Simulation summary

When the reaction O-H* + MgCp2 → O-Mg(C5H5)* + CpH (first ligand exchange) on α-cristobalite SiO2(101) with 4.9 Q3 silanols (single Si-OH) per nm² (1.63 nm² cell) is calculated with rev-vdW-DF2//r2SCAN+rVV10 (remark: r2SCAN+rVV10 missed its lab check on barriers), the activation energy with respect to the adsorbed reactant is 0.30 eV, the transition-state energy relative to the separated reactants is -0.43 eV, the reverse barrier from the adsorbed products is 0.55 eV and the effective energy barrier including the desorption step (largest climb from any state to any later state) is 0.58 eV.